Computed values

crystal, symmetry, case, method, remark, result
TlCrF6, R-3, -, PBEsol, -, elastic stiffness constant C44 39.92 GPa; highest spin magnetic moment among all atomic sites 2.408 μB; Hill-averaged Poisson ratio 0.192; polycrystalline longitudinal sound velocity 3.183 km/s; S-wave velocity of the polycrystalline material 1.965 km/s; Debye characteristic temperature from elastic data 270.6 K
NbVRu3Sn2, R3m, -, PET-OMAD-S (machine-learned potential), -, elastic stiffness constant C44 80.66 GPa; Hill-averaged Poisson ratio 0.324; polycrystalline longitudinal sound velocity 5.510 km/s; S-wave velocity of the polycrystalline material 2.813 km/s; Debye characteristic temperature from elastic data 368.4 K
Ag5SbO4S, P4/nmm, -, SevenNet-l3i5 (machine-learned potential), -, elastic stiffness constant C44 1.61 GPa; Hill-averaged Poisson ratio 0.444
LiNbRhIn, F-43m, -, PBEsol, -, elastic stiffness constant C44 94.35 GPa; Hill-averaged Poisson ratio 0.298; polycrystalline longitudinal sound velocity 5.380 km/s; S-wave velocity of the polycrystalline material 2.886 km/s; Debye characteristic temperature from elastic data 385.5 K
Mg5Pd4Co, P4/mmm, -, MACE-MPA-0 (machine-learned potential), -, elastic stiffness constant C44 58.32 GPa; Hill-averaged Poisson ratio 0.317; polycrystalline longitudinal sound velocity 4.601 km/s; S-wave velocity of the polycrystalline material 2.384 km/s; Debye characteristic temperature from elastic data 317.4 K
SmTi2AlN, P4/mmm, -, PET-OMat-S (machine-learned potential), -, elastic stiffness constant C44 42.21 GPa; Hill-averaged Poisson ratio 0.281; polycrystalline longitudinal sound velocity 5.952 km/s; S-wave velocity of the polycrystalline material 3.284 km/s; Debye characteristic temperature from elastic data 421.9 K
ScAgZnAl, F-43m, -, r²SCAN, -, elastic stiffness constant C44 61.46 GPa; Hill-averaged Poisson ratio 0.329; polycrystalline longitudinal sound velocity 5.001 km/s; S-wave velocity of the polycrystalline material 2.526 km/s; Debye characteristic temperature from elastic data 328.6 K
LaMgPO, R-3m, -, MACE-MPA-0 (machine-learned potential), -, elastic stiffness constant C44 58.18 GPa; Hill-averaged Poisson ratio 0.275; polycrystalline longitudinal sound velocity 5.945 km/s; S-wave velocity of the polycrystalline material 3.311 km/s; Debye characteristic temperature from elastic data 407.1 K
Al2Fe3Ge, R-3m, -, PET-OMat-S (machine-learned potential), not the ground state, elastic stiffness constant C44 57.65 GPa; Hill-averaged Poisson ratio 0.276; polycrystalline longitudinal sound velocity 6.051 km/s; S-wave velocity of the polycrystalline material 3.367 km/s; Debye characteristic temperature from elastic data 473.6 K
LuCr2AlO6, R3, on the lattice of ScCr2AlO6, HSEsol, -, elastic stiffness constant C44 137.8 GPa; highest spin magnetic moment among all atomic sites 2.558 μB; Hill-averaged Poisson ratio 0.312; polycrystalline longitudinal sound velocity 7.779 km/s; S-wave velocity of the polycrystalline material 4.063 km/s; Debye characteristic temperature from elastic data 636.6 K
OsNi6Cu, P4/mmm, -, MACE-MPA-0 (machine-learned potential), -, elastic stiffness constant C44 129.6 GPa; Hill-averaged Poisson ratio 0.299; polycrystalline longitudinal sound velocity 5.574 km/s; S-wave velocity of the polycrystalline material 2.987 km/s; Debye characteristic temperature from elastic data 440.1 K
Ti2TaAl, P4/mmm, -, MACE-MPA-0 (machine-learned potential), -, elastic stiffness constant C44 90.44 GPa; Hill-averaged Poisson ratio 0.370
IrCoSi, P4/nmm, -, PBEsol, -, elastic stiffness constant C44 60.12 GPa; S-wave velocity of the polycrystalline material 2.626 km/s; Debye characteristic temperature from elastic data 383.1 K
Zn4O3Te, I-42m, -, PBEsol, -, elastic stiffness constant C44 43.90 GPa; Hill-averaged Poisson ratio 0.370; polycrystalline longitudinal sound velocity 4.828 km/s; S-wave velocity of the polycrystalline material 2.194 km/s; Debye characteristic temperature from elastic data 300.2 K
MgTi3Ir4, R-3m, -, SevenNet-0 (machine-learned potential), doubtful: the cell is unstable against strain in DFT, elastic stiffness constant C44 32.21 GPa; Hill-averaged Poisson ratio 0.406; polycrystalline longitudinal sound velocity 4.120 km/s; S-wave velocity of the polycrystalline material 1.643 km/s; Debye characteristic temperature from elastic data 222.9 K
Ti4CoCu8Al3, P4/mmm, -, PET-OMat-S (machine-learned potential), -, elastic stiffness constant C44 93.06 GPa; Hill-averaged Poisson ratio 0.365; polycrystalline longitudinal sound velocity 5.254 km/s; S-wave velocity of the polycrystalline material 2.423 km/s; Debye characteristic temperature from elastic data 340.5 K